Ge$_2$O$_6$Zr(10$\bar{1}$0) surface (P$\bar{3}$1m, No. 162), 12.7 Å film by r²SCAN+rVV10 => surface energy σ 1.90 J/m²
MoO$_6$Si$_2$(001) surface (C2/c, No. 15), 7.3 Å film by HSE06 => surface energy σ 1.86 J/m²
TaIr5 (Cmmm), (010) surface, 17.4 Å film by vdW-DF2 => surface energy σ 1.96 J/m²
Mo$_4$TaW(100) surface (Cmmm, No. 65), 6.7 Å film by r2SCAN => surface energy σ 3.23 J/m²
TaW2Mo (F-43m), (110) surface, 6.7 Å film by HISS+SOC (remark: doubtful: it includes the strain energy of another functional's geometry) => surface energy σ 3.81 J/m²
As$_3$In$_5$NSb(11$\bar{2}$0) surface (R3m, No. 160), 8.4 Å film by HSE06 (remark: doubtful: it includes the strain energy of another functional's geometry) => surface energy σ 0.26 J/m²
Au$_4$CaIn$_2$Mg(11$\bar{2}$0) surface (R$\bar{3}$m, No. 166), 4.8 Å film by r2SCAN => surface energy σ 0.75 J/m²
CaGePt(001) surface (P2$_1$3, No. 198), 6.4 Å film by PET-OMat-S (machine-learned potential) => surface energy σ 0.88 J/m²